Simulation summary

RuK$_2$Cl$_3$Br$_3$ in R3m, no. 160, biaxial ε$_∥$ = +3%, (0001) plane / PBEsol / magnetic moment: 0.22 μB per atom
tetragonal molybdenum dioxide / LDA / magnetic moment: 0.41 μB per atom
L21 AlRu$_2$Cr / PBE (remark: not the ground state) / magnetic moment: 0.27 μB per atom
Ni$_{13}$Y$_3$B$_2$ in P6/mmm, no. 191, biaxial ε$_∥$ = +1.5%, (0001) plane / PBEsol / magnetic moment: 0.06 μB per atom [experimental value: unstrained Ni13Y3B2 (phase not stated): saturation moment per atom 0.0139 μB (5 K, in 5 T, weak ferromagnetism)]
Mn$_3$MgNa$_2$O$_8$ in R$\bar{3}$m, no. 166 / PW91 / magnetic moment: 0.64 μB per atom
Sn$_2$Cr$_2$O$_7$ in I4$_1$/amd, no. 141 / PBE+U / magnetic moment: 0.00 μB per atom
β-cobalt / AM05 / magnetic moment: 1.59 μB per atom [experimental value: saturation moment per atom 1.8 μB (fcc)]
VCsBr$_3$ in P6$_3$/mmc, no. 194, biaxial ε$_∥$ = +3%, (10$\bar{1}$0) plane / r2SCAN (remark: not the ground state) / magnetic moment: 0.60 μB per atom
VTiO$_4$ in P$\bar{4}$2$_1$m, no. 113, [110] axis strained by +2%, remaining dimensions unchanged / PBEsol / magnetic moment: 0.17 μB per atom
bilayer calcium ruthenate in I4/mmm, no. 139 / r2SCAN / magnetic moment: 0.34 μB per atom
MnFeGe4 in I422 / r2SCAN / magnetic moment: 0.58 μB per atom
Zr2VRu3Si3 in Amm2, +3.6% shear strain between [100] and [010] / RPBE / magnetic moment: 0.16 μB per atom
manganese dioxide in P4$_2$nm, no. 102, biaxial ε$_∥$ = +2%, (001) plane / PBEsol+U / magnetic moment: 0.00 μB per atom
NbMnPb2Si2 in C2/m / PBE / magnetic moment: 0.56 μB per atom
gamma-iron orthosilicate in Fd$\bar{3}$m, no. 227, at the lattice parameters of Co$_2$SiO$_4$ / PBE / magnetic moment: 1.14 μB per atom
TiNbO4 in I-4m2, +1.2% biaxial strain in the (001) plane / RPBE / magnetic moment: 0.11 μB per atom